{"formula": "CNb6S7", "sg": "P1", "case": "middle dopant pair", "xc": "MACE-MPA-0 (machine-learned potential)", "E(pair) − E(isolated defects) [eV]": -0.010}
{"formula": "Mg6Cd9Bi2Se13", "sg": "P1", "case": "close pair", "xc": "Hartree-Fock", "remark": "doubtful: the reference from which the result counts may be unsound", "E(pair) − E(isolated defects) [eV]": -0.380}
{"formula": "Al7GeIn4P12", "sg": "P1", "case": "closely spaced dopants", "xc": "GGA-PBEsol", "remark": "doubtful: the reference from which the result counts may be unsound", "E(pair) − E(isolated defects) [eV]": -0.244}
{"formula": "PS9Se2Ta2W4", "sg": "P1", "case": "closely spaced dopants", "xc": "HSE06+D3(BJ)", "remark": "doubtful: it includes the strain energy of another functional's geometry", "E(pair) − E(isolated defects) [eV]": -0.764}
{"formula": "Co2Mn27", "sg": "Cm", "case": "two widely spaced dopants", "xc": "MEAM (force field)", "E(pair) − E(isolated defects) [eV]": -0.350}
{"formula": "Ni7PdSb4Zr4", "sg": "Pm", "case": "middle dopant pair", "xc": "HSE06 hybrid DFT", "remark": "doubtful: it includes the strain energy of another functional's geometry", "E(pair) − E(isolated defects) [eV]": -0.036}
{"formula": "Nb9Se2Te16", "sg": "P1", "case": "closely spaced dopants", "xc": "HSE12", "remark": "doubtful: it includes the strain energy of another functional's geometry", "E(pair) − E(isolated defects) [eV]": -0.073}
{"formula": "NiP4Pd7Y2", "sg": "P-1", "case": "closely spaced dopants", "xc": "r2SCAN+SOC", "remark": "doubtful: it includes the strain energy of another functional's geometry", "E(pair) − E(isolated defects) [eV]": -0.047}
{"formula": "Mo15Sr", "sg": "R-3m", "case": "two widely spaced dopants", "xc": "PET-OMat-S (machine-learned potential)", "E(pair) − E(isolated defects) [eV]": -0.058}
{"formula": "Al2Fe25", "sg": "I4/mmm", "case": "middle dopant pair", "xc": "HSE06 hybrid DFT", "remark": "doubtful: it includes the strain energy of another functional's geometry", "E(pair) − E(isolated defects) [eV]": 50.20}
{"formula": "Ge14Sb2Se19", "sg": "R3", "case": "two widely spaced dopants", "xc": "HSE06 hybrid DFT", "remark": "doubtful: it includes the strain energy of another functional's geometry", "E(pair) − E(isolated defects) [eV]": -0.288}
{"formula": "Ag18Ca9Cd2Ga16", "sg": "C2/m", "case": "two widely spaced dopants", "xc": "r2SCAN+SOC", "remark": "doubtful: it includes the strain energy of another functional's geometry", "E(pair) − E(isolated defects) [eV]": -0.025}
{"formula": "Pt14BiSi20", "sg": "Pm", "case": "middle pair", "xc": "HSE06 hybrid DFT", "remark": "doubtful: it includes the strain energy of another functional's geometry", "E(pair) − E(isolated defects) [eV]": -0.063}
{"formula": "Au3Cd2Cu10La6Sn9", "sg": "P2", "case": "two widely spaced dopants", "xc": "HSE06 hybrid DFT", "remark": "doubtful: it includes the strain energy of another functional's geometry", "E(pair) − E(isolated defects) [eV]": 0.068}
{"formula": "Ca7Mg2N5S", "sg": "P1", "case": "middle dopant pair", "xc": "PBEsol+D3(BJ)", "remark": "doubtful: it includes the strain energy of another functional's geometry", "E(pair) − E(isolated defects) [eV]": 0.190}
{"formula": "Cu4S5Se2Sn2TeZn2", "sg": "P1", "case": "two widely spaced dopants", "xc": "GGA-PBEsol", "E(pair) − E(isolated defects) [eV]": -0.114}
{"formula": "Cd5HgSbSe5", "sg": "R3", "case": "far pair", "xc": "PET-OMat-S (machine-learned potential)", "E(pair) − E(isolated defects) [eV]": 0.115}
{"formula": "Mg5Pt20Zn13Sn2", "sg": "P1", "case": "far pair", "xc": "PET-OMat-S (machine-learned potential)", "E(pair) − E(isolated defects) [eV]": 0.284}
{"formula": "Ag3Mn3Na3STe5", "sg": "P3", "case": "two widely spaced dopants", "xc": "r2SCAN+rVV10", "remark": "not the ground state; doubtful: it includes the strain energy of another functional's geometry", "E(pair) − E(isolated defects) [eV]": -0.035}
{"formula": "AsLuP3Te4Y7", "sg": "C2/m", "case": "two widely spaced dopants", "xc": "HSE06 hybrid DFT", "remark": "doubtful: it includes the strain energy of another functional's geometry", "E(pair) − E(isolated defects) [eV]": 0.014}
{"formula": "Al6PdPt9", "sg": "Cm", "case": "closely spaced dopants", "xc": "EAM (force field)", "E(pair) − E(isolated defects) [eV]": -0.018}
{"formula": "Ga9TeSe5S3", "sg": "P3", "case": "far pair", "xc": "rVV10", "remark": "doubtful: the reference from which the result counts may be unsound", "E(pair) − E(isolated defects) [eV]": -0.017}
{"formula": "N5PSr4Ta2", "sg": "P1", "case": "middle dopant pair", "xc": "PET-OMAD-S (machine-learned potential)", "E(pair) − E(isolated defects) [eV]": -0.511}
{"formula": "Ag2In9Pb", "sg": "Cm", "case": "closely spaced dopants", "xc": "r2SCAN meta-GGA", "remark": "doubtful: the k-mesh, or the interpolation on it, may be too coarse", "E(pair) − E(isolated defects) [eV]": -0.051}